Relaxed structures from a DFT study of the reaction ZnEt2 → ZnEt* + Et* (dissociative adsorption) on W(110), with half a layer of O in threefold hollows (2×1)

They can include metastable forms and reference structures, such as a clean host or a free molecule. Learned potentials proposed many of the starting structures, and made any amorphous part.

A slab (C4H10O8W64Zn), relaxed in r2SCAN+rVV10 with the first 32 atoms held:
87
Lattice="10.9511 0 0 -3.6504 10.3248 0 0 0 25" pbc="T T F"
W 0.913 1.291 6
W 3.65 1.291 6
W 6.388 1.291 6
W 9.126 1.291 6
W 0 3.872 6
W 2.738 3.872 6
W 5.475 3.872 6
W 8.213 3.872 6
W -0.913 6.453 6
W 1.825 6.453 6
W 4.563 6.453 6
W 7.301 6.453 6
W -1.825 9.034 6
W 0.913 9.034 6
W 3.65 9.034 6
W 6.388 9.034 6
W 0 0 8.235
W 2.738 0 8.235
W 5.476 0 8.235
W 8.213 0 8.235
W -0.913 2.581 8.235
W 1.825 2.581 8.235
W 4.563 2.581 8.235
W 7.301 2.581 8.235
W -1.825 5.162 8.235
W 0.913 5.162 8.235
W 3.65 5.162 8.235
W 6.388 5.162 8.235
W -2.738 7.744 8.235
W 0 7.744 8.235
W 2.738 7.744 8.235
W 5.475 7.744 8.235
W 8.201 3.896 10.449
W 0.904 1.3 10.492
W 3.655 1.289 10.48
W 6.383 1.307 10.511
W 9.108 1.306 10.456
W -0.006 3.88 10.499
W 2.722 3.882 10.457
W 5.476 3.895 10.48
W -0.921 6.461 10.494
W 1.807 6.459 10.461
W 4.549 6.464 10.5
W 7.282 6.47 10.455
W -1.833 9.041 10.49
W 6.366 9.043 10.453
W 0.905 9.052 10.484
W 3.624 9.059 10.511
W 10.827 0.081 12.646
W 4.479 2.683 12.629
W 2.632 7.811 12.645
W 1.851 2.552 12.713
W 7.321 2.566 12.693
W 9.955 2.664 12.656
W 0.931 5.126 12.716
W 6.397 5.139 12.705
W 3.556 5.238 12.677
W 9.026 5.243 12.652
W 0.005 7.705 12.709
W 5.483 7.72 12.712
W 8.1 7.816 12.655
W -0.948 10.265 12.69
W 4.561 10.306 12.708
W 5.33 0.046 12.923
O 1.319 0.875 13.854
O 6.983 1.009 13.92
O 0.432 3.479 13.861
O 5.942 3.504 13.862
O -0.494 6.05 13.853
O 4.972 6.071 13.856
O -1.427 8.622 13.853
O 4.082 8.632 13.863
Zn 3.937 1.377 14.917
H 2.387 9.406 14.942
C 1.508 9.975 15.278
H 2.766 4.306 15.5
H 0.401 8.12 15.551
H 5.642 0.405 15.92
C 0.59 9.058 16.077
H 4.376 4.223 16.204
C 3.341 3.905 16.344
H -0.393 9.491 16.285
C 3.209 2.389 16.434
H 2.159 2.092 16.517
H 1.051 8.812 17.038
H 2.96 4.397 17.245
H 3.727 2.007 17.32

A slab (C4H10O8W64Zn), relaxed in r2SCAN+rVV10 with the first 32 atoms held:
87
Lattice="10.9511 0 0 -3.6504 10.3248 0 0 0 25" pbc="T T F"
W 0.913 1.291 6
W 3.65 1.291 6
W 6.388 1.291 6
W 9.126 1.291 6
W 0 3.872 6
W 2.738 3.872 6
W 5.475 3.872 6
W 8.213 3.872 6
W -0.913 6.453 6
W 1.825 6.453 6
W 4.563 6.453 6
W 7.301 6.453 6
W -1.825 9.034 6
W 0.913 9.034 6
W 3.65 9.034 6
W 6.388 9.034 6
W 0 0 8.235
W 2.738 0 8.235
W 5.476 0 8.235
W 8.213 0 8.235
W -0.913 2.581 8.235
W 1.825 2.581 8.235
W 4.563 2.581 8.235
W 7.301 2.581 8.235
W -1.825 5.162 8.235
W 0.913 5.162 8.235
W 3.65 5.162 8.235
W 6.388 5.162 8.235
W -2.738 7.744 8.235
W 0 7.744 8.235
W 2.738 7.744 8.235
W 5.475 7.744 8.235
W 0.905 1.296 10.498
W 3.64 1.305 10.479
W 6.368 1.316 10.51
W 9.108 1.3 10.456
W -0.005 3.88 10.492
W 2.739 3.873 10.477
W 5.474 3.886 10.506
W 8.196 3.885 10.454
W -0.922 6.461 10.496
W 1.806 6.464 10.454
W 4.554 6.467 10.495
W 7.285 6.472 10.451
W -1.837 9.039 10.488
W 0.897 9.044 10.461
W 3.634 9.047 10.503
W 6.369 9.047 10.458
W 3.553 5.274 12.634
W 5.361 0.096 12.675
W 10.841 0.075 12.664
W 1.803 2.538 12.694
W 7.315 2.557 12.703
W 9.925 2.666 12.653
W 0.928 5.132 12.708
W 6.403 5.136 12.696
W 9.034 5.241 12.654
W 0.018 7.709 12.712
W 5.488 7.725 12.714
W 2.638 7.828 12.671
W 8.109 7.827 12.652
W -0.928 10.277 12.699
W 4.566 10.299 12.717
W 4.439 2.627 12.853
O 4.997 6.075 13.848
O 1.326 0.889 13.87
O 6.858 0.907 13.887
O 0.426 3.479 13.852
O 6.031 3.544 13.898
O -0.494 6.057 13.852
O -1.416 8.617 13.852
O 4.059 8.646 13.865
H 3.668 3.928 14.665
Zn 4.088 0.931 14.977
C 3.722 2.984 15.243
H 0.669 8.084 15.49
H 2.681 2.841 15.561
H 2.144 8.815 16.122
H 5.699 3.109 16.183
C 1.079 8.674 16.318
C 4.649 3.245 16.44
C 0.343 9.995 16.481
H -0.725 9.829 16.656
H 4.533 4.271 16.798
H 0.988 8.047 17.213
H 4.385 0.222 17.342
H 4.405 2.577 17.267

A slab (C4H10O8W64Zn), relaxed in r2SCAN+rVV10 with the first 32 atoms held:
87
Lattice="10.9511 0 0 -3.6504 10.3248 0 0 0 25" pbc="T T F"
W 0.913 1.291 6
W 3.65 1.291 6
W 6.388 1.291 6
W 9.126 1.291 6
W 0 3.872 6
W 2.738 3.872 6
W 5.475 3.872 6
W 8.213 3.872 6
W -0.913 6.453 6
W 1.825 6.453 6
W 4.563 6.453 6
W 7.301 6.453 6
W -1.825 9.034 6
W 0.913 9.034 6
W 3.65 9.034 6
W 6.388 9.034 6
W 0 0 8.235
W 2.738 0 8.235
W 5.476 0 8.235
W 8.213 0 8.235
W -0.913 2.581 8.235
W 1.825 2.581 8.235
W 4.563 2.581 8.235
W 7.301 2.581 8.235
W -1.825 5.162 8.235
W 0.913 5.162 8.235
W 3.65 5.162 8.235
W 6.388 5.162 8.235
W -2.738 7.744 8.235
W 0 7.744 8.235
W 2.738 7.744 8.235
W 5.475 7.744 8.235
W 0.908 1.299 10.492
W 3.65 1.293 10.476
W 6.386 1.305 10.505
W 9.108 1.303 10.454
W -0.01 3.879 10.497
W 2.719 3.883 10.454
W 5.467 3.885 10.495
W 8.197 3.891 10.451
W -0.925 6.458 10.487
W 1.81 6.463 10.461
W 4.548 6.465 10.502
W 7.281 6.466 10.457
W -1.833 9.04 10.497
W 0.902 9.048 10.479
W 6.37 9.044 10.456
W 3.629 9.058 10.514
W 4.464 2.69 12.636
W 10.838 0.085 12.654
W 1.84 2.552 12.71
W 7.314 2.555 12.696
W 9.947 2.661 12.655
W 0.931 5.127 12.712
W 6.4 5.144 12.714
W 3.549 5.249 12.671
W 9.021 5.245 12.651
W -0.02 7.696 12.695
W 5.478 7.718 12.715
W 2.623 7.839 12.685
W 8.101 7.819 12.66
W -0.932 10.287 12.697
W 4.579 10.302 12.706
W 5.353 0.051 12.839
O 5.909 3.495 13.848
O 1.336 0.899 13.854
O 6.939 0.961 13.897
O 0.42 3.478 13.854
O -0.5 6.036 13.851
O 4.971 6.066 13.864
O -1.414 8.634 13.867
O 4.122 8.654 13.885
H 4.579 1.422 14.729
Zn 1.305 8.708 14.948
C 4.599 0.445 15.24
H 3.554 0.299 15.542
H 1.204 6.44 16.069
H 6.572 0.57 16.182
H -1.124 7.393 16.324
C 1.048 7.456 16.438
C 5.52 0.605 16.462
H 5.341 1.57 16.944
C -0.339 7.613 17.051
H 1.84 7.669 17.164
H 1.682 10.153 17.206
H -0.513 8.626 17.422
H -0.48 6.933 17.898

A slab (C4H10O8W64Zn), relaxed in r2SCAN+rVV10 with the first 32 atoms held:
87
Lattice="10.9511 0 0 -3.6504 10.3248 0 0 0 25" pbc="T T F"
W 0.913 1.291 6
W 3.65 1.291 6
W 6.388 1.291 6
W 9.126 1.291 6
W 0 3.872 6
W 2.738 3.872 6
W 5.476 3.872 6
W 8.213 3.872 6
W -0.913 6.453 6
W 1.825 6.453 6
W 4.563 6.453 6
W 7.301 6.453 6
W -1.825 9.034 6
W 0.913 9.034 6
W 3.65 9.034 6
W 6.388 9.034 6
W 0 0 8.235
W 2.738 0 8.235
W 5.476 0 8.235
W 8.213 0 8.235
W -0.913 2.581 8.235
W 1.825 2.581 8.235
W 4.563 2.581 8.235
W 7.301 2.581 8.235
W -1.825 5.162 8.235
W 0.913 5.162 8.235
W 3.65 5.162 8.235
W 6.388 5.162 8.235
W -2.738 7.744 8.235
W 0 7.744 8.235
W 2.738 7.744 8.235
W 5.476 7.744 8.235
W 0.9 9.058 10.449
W 0.899 1.301 10.5
W 3.632 1.308 10.454
W 6.38 1.299 10.494
W 9.108 1.297 10.461
W -0.027 3.896 10.51
W 2.715 3.881 10.453
W 5.467 3.879 10.49
W 8.205 3.889 10.482
W -0.917 6.469 10.51
W 1.807 6.469 10.455
W 4.555 6.463 10.491
W 7.306 6.451 10.479
W 3.644 9.041 10.499
W 6.372 9.044 10.456
W -1.825 9.057 10.48
W 9.933 2.649 12.646
W 3.526 5.243 12.645
W 8.129 7.846 12.63
W 5.375 0.079 12.653
W 10.856 0.073 12.676
W 7.306 2.542 12.709
W 1.833 2.556 12.712
W 4.45 2.654 12.655
W 0.911 5.143 12.707
W 6.353 5.103 12.689
W 0.02 7.727 12.692
W 5.5 7.714 12.712
W 2.653 7.827 12.656
W -0.904 10.301 12.705
W 4.58 10.288 12.715
W 8.982 5.206 12.92
O 1.319 0.908 13.855
O 6.807 0.888 13.852
O 0.433 3.469 13.863
O 5.876 3.46 13.852
O 4.968 6.038 13.854
O -0.319 6.17 13.919
O 4.081 8.642 13.86
O -1.36 8.666 13.861
Zn 7.593 6.535 14.916
H -1.238 4.25 14.969
C 8.815 4.802 15.276
H 7.742 2.928 15.547
H 6.378 9.454 15.501
H -1.681 5.57 15.923
C 7.896 3.878 16.064
H 6.898 4.29 16.24
H -2.955 9.395 16.189
C 6.967 9.061 16.339
C 6.858 7.545 16.432
H 5.812 7.233 16.521
H 8.337 3.655 17.04
H 6.588 9.549 17.243
H 7.385 7.172 17.317

A slab (C4H10O8W64Zn), relaxed in r2SCAN+rVV10 with the first 32 atoms held:
87
Lattice="10.9511 0 0 -3.6504 10.3248 0 0 0 25" pbc="T T F"
W 0.913 1.291 6
W 3.65 1.291 6
W 6.388 1.291 6
W 9.126 1.291 6
W 0 3.872 6
W 2.738 3.872 6
W 5.475 3.872 6
W 8.213 3.872 6
W -0.913 6.453 6
W 1.825 6.453 6
W 4.563 6.453 6
W 7.301 6.453 6
W -1.825 9.034 6
W 0.913 9.034 6
W 3.65 9.034 6
W 6.388 9.034 6
W 0 0 8.235
W 2.738 0 8.235
W 5.476 0 8.235
W 8.213 0 8.235
W -0.913 2.581 8.235
W 1.825 2.581 8.235
W 4.563 2.581 8.235
W 7.301 2.581 8.235
W -1.825 5.162 8.235
W 0.913 5.162 8.235
W 3.65 5.162 8.235
W 6.388 5.162 8.235
W -2.738 7.744 8.235
W 0 7.744 8.235
W 2.738 7.744 8.235
W 5.475 7.744 8.235
W 0.9 1.293 10.489
W 3.631 1.3 10.461
W 6.375 1.302 10.5
W 9.108 1.3 10.456
W -0.018 3.889 10.498
W 2.722 3.881 10.458
W 5.468 3.875 10.491
W 8.197 3.887 10.473
W -0.914 6.461 10.507
W 1.809 6.468 10.455
W 4.565 6.46 10.488
W 7.294 6.455 10.482
W -1.836 9.041 10.5
W 3.639 9.044 10.499
W 6.369 9.043 10.452
W 0.898 9.053 10.459
W 9.939 2.674 12.65
W 3.554 5.279 12.648
W 5.373 0.093 12.667
W 10.858 0.079 12.658
W 1.819 2.545 12.703
W 7.3 2.553 12.709
W 4.452 2.682 12.684
W 0.915 5.149 12.706
W 0.013 7.718 12.706
W 5.476 7.726 12.705
W 2.641 7.831 12.657
W 8.11 7.852 12.655
W -0.896 10.303 12.719
W 4.582 10.304 12.712
W 6.414 5.151 12.759
W 9.015 5.199 12.78
O 1.322 0.876 13.869
O 6.812 0.903 13.856
O 5.92 3.442 13.897
O 0.43 3.485 13.88
O -0.416 6.108 13.892
O 4.972 6.098 13.875
O -1.393 8.655 13.855
O 4.065 8.663 13.852
C 7.927 5.55 14.732
Zn 3.135 3.686 14.898
H 6.841 5.56 14.927
H 8.231 6.56 15.043
H 8.083 3.528 15.548
H -1.344 4.425 15.601
C 8.524 4.516 15.701
H 4.826 5.651 16.56
H 8.313 4.815 16.732
H 5.503 4.041 16.782
C 3.321 4.089 16.792
C 4.689 4.703 17.087
H 2.51 4.764 17.079
H 3.176 3.154 17.34
H 4.814 4.903 18.157

A slab (C4H10O8W64Zn), relaxed in r2SCAN+rVV10 with the first 32 atoms held:
87
Lattice="10.9511 0 0 -3.6504 10.3248 0 0 0 25" pbc="T T F"
W 0.913 1.291 6
W 3.65 1.291 6
W 6.388 1.291 6
W 9.126 1.291 6
W 0 3.872 6
W 2.738 3.872 6
W 5.475 3.872 6
W 8.213 3.872 6
W -0.913 6.453 6
W 1.825 6.453 6
W 4.563 6.453 6
W 7.301 6.453 6
W -1.825 9.034 6
W 0.913 9.034 6
W 3.65 9.034 6
W 6.388 9.034 6
W 0 0 8.235
W 2.738 0 8.235
W 5.476 0 8.235
W 8.213 0 8.235
W -0.913 2.581 8.235
W 1.825 2.581 8.235
W 4.563 2.581 8.235
W 7.301 2.581 8.235
W -1.825 5.162 8.235
W 0.913 5.162 8.235
W 3.65 5.162 8.235
W 6.388 5.162 8.235
W -2.738 7.744 8.235
W 0 7.744 8.235
W 2.738 7.744 8.235
W 5.475 7.744 8.235
W 0.901 1.292 10.493
W 3.633 1.307 10.477
W 6.378 1.317 10.495
W 9.11 1.305 10.455
W -0.002 3.873 10.498
W 2.732 3.871 10.487
W 5.473 3.882 10.507
W 8.199 3.885 10.454
W -0.923 6.458 10.486
W 1.811 6.463 10.459
W 4.547 6.464 10.503
W 7.286 6.469 10.453
W -1.84 9.041 10.49
W 0.897 9.046 10.461
W 3.644 9.044 10.496
W 6.367 9.044 10.451
W 10.854 0.09 12.646
W 9.027 5.246 12.648
W 5.368 0.107 12.657
W 7.302 2.564 12.707
W 9.948 2.67 12.66
W 0.915 5.135 12.709
W 6.404 5.136 12.7
W 3.547 5.277 12.663
W -0.002 7.694 12.694
W 5.492 7.736 12.706
W 2.634 7.832 12.692
W 8.118 7.833 12.654
W -0.915 10.284 12.71
W 4.566 10.309 12.707
W 1.853 2.565 12.761
W 4.448 2.626 12.791
O 5.019 6.096 13.844
O 1.311 0.83 13.875
O 6.841 0.917 13.88
O 0.41 3.497 13.873
O 5.956 3.529 13.894
O -0.496 6.04 13.861
O -1.398 8.624 13.869
O 4.113 8.65 13.876
C 3.313 2.852 14.749
Zn 1.265 8.883 14.885
H 2.354 2.369 14.99
H 4.029 2.087 15.105
H 2.788 4.935 15.179
C 3.415 4.122 15.584
H 4.437 4.492 15.642
H 3.046 3.952 16.599
H 0.76 6.606 16.822
C 1.116 8.763 16.822
H 2.452 7.048 17.03
H 0.099 9.056 17.094
C 1.429 7.338 17.282
H 1.8 9.488 17.27
H 1.323 7.236 18.368

A slab (C4H10O8W64Zn), relaxed in r2SCAN+rVV10 with the first 32 atoms held:
87
Lattice="10.9511 0 0 -3.6504 10.3248 0 0 0 25" pbc="T T F"
W 0.913 1.291 6
W 3.65 1.291 6
W 6.388 1.291 6
W 9.126 1.291 6
W 0 3.872 6
W 2.738 3.872 6
W 5.475 3.872 6
W 8.213 3.872 6
W -0.913 6.453 6
W 1.825 6.453 6
W 4.563 6.453 6
W 7.301 6.453 6
W -1.825 9.034 6
W 0.913 9.034 6
W 3.65 9.034 6
W 6.388 9.034 6
W 0 0 8.235
W 2.738 0 8.235
W 5.476 0 8.235
W 8.213 0 8.235
W -0.913 2.581 8.235
W 1.825 2.581 8.235
W 4.563 2.581 8.235
W 7.301 2.581 8.235
W -1.825 5.162 8.235
W 0.913 5.162 8.235
W 3.65 5.162 8.235
W 6.388 5.162 8.235
W -2.738 7.744 8.235
W 0 7.744 8.235
W 2.738 7.744 8.235
W 5.475 7.744 8.235
W 0.901 1.293 10.488
W 3.632 1.3 10.46
W 6.374 1.303 10.5
W 9.109 1.3 10.455
W -0.018 3.889 10.497
W 2.723 3.882 10.458
W 5.468 3.875 10.492
W 8.196 3.887 10.473
W -0.914 6.461 10.506
W 1.81 6.468 10.455
W 4.565 6.46 10.489
W 7.294 6.455 10.482
W -1.836 9.041 10.5
W 3.639 9.044 10.498
W 6.369 9.043 10.452
W 0.898 9.053 10.459
W 9.938 2.674 12.647
W 5.373 0.094 12.666
W 10.859 0.077 12.659
W 1.816 2.543 12.699
W 7.299 2.554 12.708
W 4.453 2.687 12.688
W 0.917 5.149 12.705
W 3.555 5.278 12.652
W 0.014 7.719 12.704
W 5.476 7.727 12.706
W 2.642 7.832 12.657
W 8.111 7.852 12.654
W -0.895 10.303 12.718
W 4.582 10.305 12.712
W 6.415 5.153 12.759
W 9.016 5.2 12.78
O 1.323 0.876 13.867
O 6.811 0.903 13.855
O 5.923 3.445 13.898
O 0.432 3.483 13.875
O -0.414 6.108 13.892
O 4.974 6.099 13.878
O -1.392 8.655 13.855
O 4.065 8.664 13.851
C 7.931 5.554 14.732
Zn 3.108 3.671 14.905
H 6.845 5.572 14.93
H 8.243 6.562 15.043
H 8.069 3.532 15.546
H -1.344 4.408 15.579
C 8.527 4.513 15.693
H 0.964 5.134 16.575
H 8.336 4.814 16.728
C 2.831 4.026 16.798
H 0.734 3.418 16.867
H 3.446 4.896 17.048
C 1.359 4.275 17.124
H 3.228 3.177 17.362
H 1.216 4.478 18.191

A slab (C4H10O8W64Zn), relaxed in r2SCAN+rVV10 with the first 32 atoms held:
87
Lattice="10.9511 0 0 -3.6504 10.3248 0 0 0 25" pbc="T T F"
W 0.913 1.291 6
W 3.65 1.291 6
W 6.388 1.291 6
W 9.126 1.291 6
W 0 3.872 6
W 2.738 3.872 6
W 5.476 3.872 6
W 8.213 3.872 6
W -0.913 6.453 6
W 1.825 6.453 6
W 4.563 6.453 6
W 7.301 6.453 6
W -1.825 9.034 6
W 0.913 9.034 6
W 3.65 9.034 6
W 6.388 9.034 6
W 0 0 8.235
W 2.738 0 8.235
W 5.476 0 8.235
W 8.213 0 8.235
W -0.913 2.581 8.235
W 1.825 2.581 8.235
W 4.563 2.581 8.235
W 7.301 2.581 8.235
W -1.825 5.162 8.235
W 0.913 5.162 8.235
W 3.65 5.162 8.235
W 6.388 5.162 8.235
W -2.738 7.744 8.235
W 0 7.744 8.235
W 2.738 7.744 8.235
W 5.476 7.744 8.235
W 0.892 1.304 10.488
W 3.637 1.302 10.459
W 6.37 1.299 10.498
W 9.107 1.305 10.472
W -0.005 3.879 10.502
W 2.725 3.884 10.459
W 5.479 3.875 10.495
W 8.207 3.872 10.482
W -0.922 6.459 10.501
W 1.809 6.473 10.454
W 4.558 6.467 10.488
W 7.285 6.464 10.454
W -1.834 9.04 10.497
W 0.892 9.042 10.459
W 3.64 9.043 10.498
W 6.37 9.042 10.454
W 10.847 0.087 12.641
W 3.552 5.276 12.64
W 5.373 0.1 12.656
W 1.816 2.545 12.693
W 4.456 2.682 12.698
W 0.922 5.14 12.699
W 6.392 5.148 12.706
W 9.028 5.27 12.656
W 0.019 7.728 12.715
W 5.494 7.722 12.711
W 2.642 7.834 12.669
W 8.121 7.816 12.668
W -0.904 10.297 12.714
W 4.563 10.296 12.707
W 7.326 2.579 12.76
W 9.933 2.625 12.775
O 1.326 0.87 13.866
O 6.8 0.867 13.875
O 0.508 3.523 13.907
O 5.9 3.509 13.888
O -0.473 6.082 13.858
O 5.008 6.083 13.863
O -1.413 8.645 13.858
O 4.071 8.65 13.856
C 8.846 2.955 14.733
H 7.761 2.972 14.933
Zn 3.065 3.694 14.885
H 9.16 3.959 15.052
H 8.977 0.927 15.537
H -0.43 1.79 15.564
C 9.442 1.904 15.685
H 1.465 6.012 16.151
H 3.161 6.488 16.2
H 9.26 2.203 16.723
C 2.824 4.387 16.688
C 2.409 5.858 16.683
H 2.067 3.763 17.174
H 3.762 4.242 17.23
H 2.272 6.238 17.701
